Simulation summary

| compound | space group | system | method | result |
|---|---|---|---|---|
| Ca<sub>3</sub>PBr<sub>3</sub> | Pm-3m | Cu<sub>Ca</sub>, x_Cu = 4.76% | HSE06 | computed maximum gap around the Fermi energy 1.699 eV; computed energy gap between occupied and unoccupied states 0.798 eV; total magnetic moment per cell 1 Bohr magnetons; maximum spin magnetic moment on a single atom 0.622 Bohr magnetons |
| YScCS | P6<sub>3</sub>mc | Si<sub>C</sub>, 1 out of 8 | HISS | computed maximum gap around the Fermi energy 0.511 eV; computed energy gap between occupied and unoccupied states 0.511 eV |
| Ge<sub>5</sub>Si | R32 | - | HSE06 | computed maximum gap around the Fermi energy 0.627 eV; computed energy gap between occupied and unoccupied states 0.627 eV |
| Sc<sub>2</sub>Zn<sub>2</sub>O<sub>5</sub> | P-3m1 | - | GW (G₀W₀@r²SCAN) | computed maximum gap around the Fermi energy 4.586 eV; computed energy gap between occupied and unoccupied states 4.586 eV |